Calculated properties

DFT (r2SCAN) gives interstitial N at the Si core of the Lomer edge dislocation in SiC in F-43m (Burgers vector 1/2⟨110⟩, line along ⟨110⟩, glide plane (001), core structure: 5/7 ring, one defect per 12.3 Å of line) (remark: this method missed its lab check in Si; may be much too strong, as the cell's other dislocations add to the shear; the crystal between the cell's cores is strongly sheared) a dislocation binding energy for a Fermi level 0.34 eV above the valence band maximum, positive if attractive of 4.24 eV and a dislocation binding energy for a Fermi level 1.66 eV above the valence band maximum, positive if attractive of 4.26 eV.